| Compound | Symmetry | Method | Result |
|---|---|---|---|
| La2Pd4AgP3 | No. 115 | DFT (r2SCAN) | absorption of a small sphere in water (400 to 700 nm) 16 μm²/μm³; absorption of a small sphere in water (700 to 1350 nm) 7.6 μm²/μm³ |
| La4Te2S3 | Cmce | r²SCAN+rVV10 | states at Fermi level with spin-orbit coupling 0.24 per eV per atom |
| In5Ga7 | No. 1 | DFT (r2SCAN) | electrons per atom (filled shells, Ga 4p) 2.0; band centre from the Fermi level (filled shells, Ga 4p) -3.71 eV |
| C16H20Cl2FeMnN6O2 | P-1 | r²SCAN+rVV10 | mean Bader charge (Cl) -0.76 e |
| KAg2PSe3S | Cm | r²SCAN+rVV10 | field gradient Vzz (K) 0.45 ×10²¹ V/m²; field gradient's asymmetry (K) 0.40; quadrupole coupling size (K) 0.653 MHz; highest NQR line (K) 0.335 MHz; field gradient Vzz (Ag) 8.36 ×10²¹ V/m²; field gradient's asymmetry (Ag) 0.03 |
| RbTl2HgBr5 | I4/mcm | r²SCAN+rVV10 | band centre from the valence band top (filled shells, Hg 5d) -6.33 eV; electrons per atom (filled shells, Br 4p) 5.5; band centre from the valence band top (filled shells, Br 4p) -1.76 eV |
| La2Ag3ZnAl4 | No. 115 | DFT (r2SCAN) | plasma frequency 4.59 eV; rms Fermi velocity 5.85 ×10⁵ m/s; resistivity times mean free path 14.7 ×10⁻¹⁶ Ω m²; lowest plasma frequency 3.75 eV; highest plasma frequency 4.95 eV; resistivity times mean free path along best axis 12.7 ×10⁻¹⁶ Ω m² |
| SrSn5 | Immm | DFT (r2SCAN) | mean Bader basin volume (Sr) 21.0 Å³; mean Bader basin volume (Sn) 31.3 Å³ |
| SrZn3In9 | No. 12 | DFT (r2SCAN) | reflectance (450 nm) 85 %; reflectance (550 nm) 83 %; reflectance (633 nm) 83 %; reflectance (650 nm) 83 % |
| RuCuP | Pmn21 | DFT (r2SCAN) | field gradient Vzz (Ru) -3.33 ×10²¹ V/m²; field gradient's asymmetry (Ru) 0.18; quadrupole coupling size (Ru) 37.1 MHz; highest NQR line (Ru) 11.0 MHz; field gradient Vzz (Cu) -3.57 ×10²¹ V/m²; field gradient's asymmetry (Cu) 0.13 |
| CeCm2O6 | No. 164 | DFT (r2SCAN) | formation energy -3.25 eV per atom |
| Sr4PtAg | C2/c | DFT (r2SCAN) | states at the Fermi level per eV per atom of its element (Sr 4d) 0.59; states at the Fermi level per eV per atom of its element (Pt 5d) 0.061; states at the Fermi level per eV per atom of its element (Ag 4d) 0.021 |
| Tl4ErY3S8 | No. 166 | r²SCAN+rVV10 | volume 25.6 Å³ per atom |
| MgCu4Sb2 | No. 136 | DFT (r2SCAN) | quadrupole coupling size (Cu) 7.72 MHz; highest NQR line (Cu) 4.10 MHz; field gradient Vzz (Sb) 14.1 ×10²¹ V/m²; field gradient's asymmetry (Sb) 0.60; quadrupole coupling size (Sb) 186 MHz; highest NQR line (Sb) 52.5 MHz |
| YAgF4 | Pnma | DFT (r2SCAN) | hole mass (along a) 3.5 m_e; hole mass (along b) 4.0 m_e |
| C12H12CoN10O10S2 | P-1 | r²SCAN+rVV10 | other spins edge below the valence band top 0.27 eV; other spins edge above the conduction band bottom 1.03 eV |
| ordered K2ZnSn0.5Ge0.5 | No. 38 | DFT (r2SCAN) | field gradient Vzz (Ge) -2.12 ×10²¹ V/m²; field gradient's asymmetry (Ge) 0.21; quadrupole coupling size (Ge) 10.0 MHz; highest NQR line (Ge) 1.67 MHz |
| PuMg2Bi2 | P-3m1 | r²SCAN+rVV10 | magnetisation 0.47 T; spin polarisation at Fermi level 99 % |
| Ni2Se | No. 63 | r²SCAN+rVV10 | elastic constant (C44) 20.1 GPa; elastic constant (C55) 65.6 GPa; elastic constant (C66) 22.1 GPa |
| Pd5SnAs | No. 123 | DFT (r2SCAN) | interband ε2 (3 eV) 10; interband ε2 (5 eV) 6.2 |
| BiPCl | No. 12 | r²SCAN+rVV10 shifted to the HSE06 gap | refractive index at 589 nm (perpendicular to the ab plane) 3.31; refractive index at 589 nm (along b) 3.71; refractive index at 589 nm (along a) 4.10 |
| Cu4In | No. 87 | DFT (r2SCAN) | colour CIELAB (L*) 80; colour CIELAB (a*) 26; colour CIELAB (b*) 5; colour CIELAB (C*) 27 |
| beta-tellurium dioxide | - | r²SCAN+rVV10 | electron mass (along b) 0.30 m_e; electron mass (along c) 0.62 m_e; electron mass (along a) 1.0 m_e |
| Mg5RhIr2 | No. 55 | DFT (r2SCAN) | plasma frequency 3.18 eV; rms Fermi velocity 5.40 ×10⁵ m/s; resistivity times mean free path 28.7 ×10⁻¹⁶ Ω m²; lowest plasma frequency 2.39 eV; highest plasma frequency 4.02 eV; resistivity times mean free path along best axis 19.3 ×10⁻¹⁶ Ω m² |
| Pd3SnTe | No. 59 | r²SCAN+rVV10 | electrons per atom (filled shells, Te 5s) 1.8; band centre from the Fermi level (filled shells, Te 5s) -11.92 eV; electrons per atom (filled shells, Te 5p) 4.1; band centre from the Fermi level (filled shells, Te 5p) -3.99 eV |
| SrThN2 | R-3m | r²SCAN shifted to the HSE06 gap | refractive index at long wavelengths 2.51; electronic permittivity 6.31; refractive index at 589 nm 2.88; birefringence at long wavelengths 0.145; birefringence at 589 nm 0.333; onset of direct absorption at 1 per μm 2.01 eV |
| NbSeS | P-6m2 | hybrid DFT (HSE06) | sizes of the largest moments within atomic spheres (Nb) 0.58 μB |
| YGaAl | C2/m | DFT (r2SCAN) | interband ε2 (3 eV) 18; interband ε2 (5 eV) 7.7 |
| Ba2P7I | P21/m | r²SCAN+rVV10 | elastic constant (C46) -2.7 GPa |
| CuAgAu2 | No. 25 | DFT (r2SCAN) | formation energy -0.01 eV per atom |
| B3N3H3Br3 | No. 62 | r²SCAN+rVV10 shifted to the HSE06 gap | onset of direct absorption at 1 per μm 6.39 eV; computed onset above band gap 0.18 eV; onset of direct absorption at 10 per μm 6.66 eV; direct absorption at 589 nm 0.00 per μm; efficiency of an ideal solar cell 0.5 μm thick by direct absorption 0.0 % |
| C8H10N4O5 | No. 2 | r²SCAN+rVV10 | bulk over shear modulus 2.86; longitudinal sound speed 4.22 km/s; transverse sound speed 2.06 km/s; mean sound speed 2.31 km/s; Debye temperature 331 K; minimum lattice thermal conductivity 1.1 W/(m K) |